At the r2SCAN shifted to the HSE06 gap level, Ba$_{4}$Ru$_{3}$O$_{10}$ (Cmce) shows a RI (long-wavelength limit) of 2.82, an ε$_{inf}$ of 7.98, a 589 nm refractive index of 2.17, an optical birefringence (λ → ∞) of 0.581, a double refraction for 589 nm light of 0.707 and a photon energy hν at the 1 per micron onset of direct absorption of 1.59 eV.
At the r2SCAN shifted to the HSE06 gap level, AgAs$_{2}$O$_{6}$ (C2/c) shows a RI (long-wavelength limit) of 2.05, an ε$_{inf}$ of 4.20, a 589 nm refractive index of 2.67, an optical birefringence (λ → ∞) of 0.109, a double refraction for 589 nm light of 0.290 and a photon energy hν at the 1 per micron onset of direct absorption of 1.97 eV.
At the r2SCAN+rVV10 shifted to the HSE06 gap level, BiCuTe2 (Pnma) shows a RI (long-wavelength limit) of 4.23, an ε$_{inf}$ of 17.9, a 589 nm refractive index of 5.14, an optical birefringence (λ → ∞) of 0.443, a double refraction for 589 nm light of 0.917 and a photon energy hν at the 1 per micron onset of direct absorption of 1.21 eV.
At the r2SCAN shifted to the HSE06 gap + SOC level, Rb$_{2}$PtH$_{4}$ (P4$_{2}$/mnm) shows a RI (long-wavelength limit) of 1.74, an ε$_{inf}$ of 3.01, a 589 nm refractive index of 1.79, an optical birefringence (λ → ∞) of 0.005, a double refraction for 589 nm light of 0.005 and an Abbe coefficient of 19.
According to r2SCAN shifted to the HSE06 gap + SOC, BaAu2O2 (I41/amd) has a RI (long-wavelength limit) of 2.45, an ε$_{inf}$ of 5.99, a 589 nm refractive index of 2.66, an optical birefringence (λ → ∞) of 0.006, a double refraction for 589 nm light of 0.034 and a photon energy hν at the 1 per micron onset of direct absorption of 2.43 eV.
According to r2SCAN+rVV10 shifted to the HSE06 gap, ErHBr$_{2}$ (R3m) has a RI (long-wavelength limit) of 2.09, an ε$_{inf}$ of 4.36, a 589 nm refractive index of 2.15, an optical birefringence (λ → ∞) of 0.066, a double refraction for 589 nm light of 0.080 and an Abbe coefficient of 26.
At the r2SCAN+rVV10 shifted to the HSE06 gap level, (H$_{3}$O)$_{2}$HfF$_{6}$ (C2/c) shows a RI (long-wavelength limit) of 1.48, an ε$_{inf}$ of 2.18, a 589 nm refractive index of 1.48, an optical birefringence (λ → ∞) of 0.054, a double refraction for 589 nm light of 0.054 and an Abbe coefficient of 100.
According to r2SCAN+rVV10 shifted to the HSE06 gap, Rb3MgCl5 (I4/mcm) has a RI (long-wavelength limit) of 1.60, an ε$_{inf}$ of 2.55, a 589 nm refractive index of 1.61, an optical birefringence (λ → ∞) of 0.000, a double refraction for 589 nm light of 0.000 and an Abbe coefficient of 52.